1. subsurface interstitial N under the ferromagnetic Ni(111) surface, N coverage 4.2 atoms/nm² (2 per cell), most weakly bound atom at its most stable subsurface site within 2.15 Å of the surface, the rest staying adsorbed: rev-vdW-DF2 height of N relative to the top atomic plane of the clean surface -0.82 angstrom, N–Ni nearest-neighbour distance 1.80 angstrom, shortest distance from this nitrogen atom to another nitrogen atom of the layer 3.27 angstrom, atoms-in-molecules (AIM) charge of nitrogen -0.97 e, Δm of the slab -4.2 Bohr magnetons
2. interstitially dissolved N in the subsurface region of NiAl(110) terminated by Al and Ni, adsorbate density 10.0 N nm⁻² (7/cell), lowest-energy position of the weakest-bound atom for depths from 2.15 to 4.3 Å, remaining adsorbates on the surface: rev-vdW-DF2 (remark: the layer reconstructs the surface, and other reconstructions may be lower) height of N relative to the top atomic plane of the clean surface -2.15 angstrom, N–Ni nearest-neighbour distance 1.86 angstrom, N–Al nearest-neighbour distance 1.90 angstrom, shortest distance from this nitrogen atom to another nitrogen atom of the layer 3.50 angstrom, atoms-in-molecules (AIM) charge of nitrogen -1.96 e
3. subsurface nitrogen occupying an interstitial position in Cu(100), N coverage 5.1 atoms/nm² (3 per cell), most weakly bound atom at its most stable subsurface site within 2.15 Å of the surface, the rest staying adsorbed: rev-vdW-DF2 height of N relative to the top atomic plane of the clean surface -0.40 angstrom, N–Cu nearest-neighbour distance 1.85 angstrom, shortest distance from this nitrogen atom to another nitrogen atom of the layer 3.55 angstrom, atoms-in-molecules (AIM) charge of nitrogen -1.12 e
4. inward-diffusion transition state of N at the stepped Ru(10-15) surface, θ_N = 1.0 atoms/nm², between the lowest surface minimum and the lowest subsurface minimum at depth ≤ 2.15 Å: rev-vdW-DF2 height of N relative to the top atomic plane of the clean surface -0.58 angstrom, N–Ru nearest-neighbour distance 1.81 angstrom, atoms-in-molecules (AIM) charge of nitrogen -0.87 e
5. the transition state for diffusion of N into the Co/Si-terminated CoSi(100) surface, the most weakly bound atom of an adsorbed layer of 5.1 N atoms/nm² (4 per cell), with the others left on the surface, between its most stable site up to 2.15 Å deep and that 2.15 to 4.3 Å deep: rev-vdW-DF2 (remark: the saddle leads to a state with another adatom moved) height of N relative to the top atomic plane of the clean surface -2.13 angstrom, N–Si nearest-neighbour distance 1.72 angstrom, N–Co nearest-neighbour distance 1.94 angstrom, shortest distance from this nitrogen atom to another nitrogen atom of the layer 4.56 angstrom, atoms-in-molecules (AIM) charge of nitrogen -1.82 e